| formula | symmetry | case | method | remark | result |
|---|---|---|---|---|---|
| RuSi | Pm-3m | in hydrostatic tension | r2SCAN meta-GGA | - | effective elastic constant of the slowest sound wave at a mean linear strain of 4% 27.3 GPa |
| hafnium carbide (HfC) | Fm-3m, no. 225 | in tension along [110], other stresses relaxed | r2SCAN meta-GGA | past the first instability in r2SCAN | minimum eigenvalue of the acoustic tensor at 17.5% tensile strain 15.9 GPa; minimum eigenvalue of the acoustic tensor at 20% tensile strain -6.0 GPa; minimum eigenvalue of the acoustic tensor at 22.5% tensile strain -26.2 GPa |
| zinc oxide (ZnO) | P63mc, no. 186 | wurtzite structure, in uniaxial strain normal to (11-20), lateral lattice held | r2SCAN meta-GGA | - | minimum eigenvalue of the acoustic tensor at 12% tensile strain 38.9 GPa; minimum eigenvalue of the acoustic tensor at 18% tensile strain 29.1 GPa |